Relaxed structures from a DFT study of the aqueous cleavage of the Si-N bond of Si(OH)3-NHSiH3 (a cluster model of silicon nitride) by acid hydrolysis with H3O⁺; 6 further explicit waters

They can include metastable forms and fragments. Learned potentials proposed many of the starting structures.

The reactants' complex (22 H, 1 N, 10 O and 2 Si atoms, charge +1, singlet), relaxed in B3LYP-D4 in a continuum of water:
35
pbc="F F F"
O -1.333 0.428 -1.113
Si -0.925 1.347 0.158
O -0.55 2.851 -0.272
O -1.999 1.391 1.363
N 0.599 0.608 0.858
Si 1.753 1.696 1.763
O 1.907 -0.846 -1.189
O -0.017 -1.754 2.328
O 0.957 3.137 -2.424
O 0.454 -2.902 -0.096
O -2.118 -1.991 -0.554
O -2.632 -1.105 2.091
O 0.545 0.501 -3.142
H -1.662 -0.52 -0.95
H 0.006 3.017 -1.093
H -2.335 0.521 1.715
H 1.136 0.133 0.087
H 2.437 2.518 0.75
H 0.943 2.5 2.695
H 2.685 0.796 2.471
H 0.341 -0.194 1.487
H 1.558 -0.438 -2.018
H 2.873 -0.834 -1.263
H 0.22 -2.327 1.558
H 0.541 -2.037 3.068
H 0.868 2.25 -2.846
H 0.598 3.766 -3.069
H 0.789 -3.786 -0.308
H 1.048 -2.259 -0.553
H -1.248 -2.434 -0.413
H -2.476 -1.853 0.348
H -1.746 -1.434 2.381
H -3.26 -1.338 2.792
H -0.264 0.417 -2.588
H 0.307 0.176 -4.024

The products' complex (22 H, 1 N, 10 O and 2 Si atoms, charge +1, singlet), relaxed in B3LYP-D4 in a continuum of water:
35
pbc="F F F"
O 1.275 -0.466 0.86
Si 2.297 0.596 0.135
O 2.26 0.426 -1.491
O 3.855 0.298 0.534
N -0.934 0.165 2.414
Si -1.61 -1.4 3.062
O 0.196 -2.363 -0.685
O 0.029 1.387 -2.541
O -0.482 2.985 -0.28
O 2.202 -2.176 -2.484
O -1.681 -0.612 -1.624
O -2.431 1.166 0.289
O 1.903 2.094 0.641
H 0.913 -1.232 0.335
H -0.031 0.002 1.898
H 4.087 0.188 1.468
H -0.176 2.099 -1.896
H -1.797 -2.257 1.878
H -0.6 -1.93 3.997
H -2.881 -1.06 3.728
H -1.577 0.603 1.705
H 0.883 -2.465 -1.396
H -0.739 3.916 -0.197
H -0.617 0.676 -2.321
H 1.445 0.794 -1.952
H -0.754 0.868 3.142
H -1.271 2.451 -0.018
H 1.956 -2.161 -3.421
H 0.013 -3.251 -0.342
H -1.082 -1.324 -1.289
H -2.325 -1.051 -2.2
H -3.387 1.32 0.323
H -2.276 0.489 -0.419
H 1.016 2.455 0.38
H 2.318 -1.23 -2.232

An intermediate (22 H, 1 N, 10 O and 2 Si atoms, charge +1, singlet), relaxed in B3LYP-D4 in a continuum of water:
35
pbc="F F F"
O -1.166 0.9 -1.642
Si -0.635 1.295 -0.132
O -0.028 0.09 0.836
O -0.786 2.837 0.457
N -2.396 0.924 0.694
Si -2.399 0.57 2.467
O 1.005 1.72 -0.886
O 1.97 0.025 -2.584
O 2.602 -0.651 1.028
O -0.644 -2.434 -0.136
O -2.854 -1.247 -1.318
O 1.94 -2.255 -1.089
O 3.087 2.014 0.648
H -1.857 0.202 -1.699
H 0.944 -0.074 0.907
H -0.094 3.465 0.207
H -2.832 0.132 0.195
H -1.402 1.429 3.128
H -3.757 0.889 2.965
H -2.118 -0.866 2.638
H -3.343 -1.712 -2.013
H 1.785 1.933 -0.275
H -3.005 1.724 0.488
H 1.352 1.062 -1.582
H 1.952 -0.856 -2.133
H 2.535 -1.306 0.291
H 2.797 -1.164 1.826
H -0.802 -3.105 0.547
H -0.492 -1.59 0.353
H 1.417 -0.077 -3.375
H -2.162 -1.87 -0.996
H 2.352 -3.084 -1.376
H 1.018 -2.481 -0.811
H 2.934 2.5 1.474
H 3.08 1.06 0.899
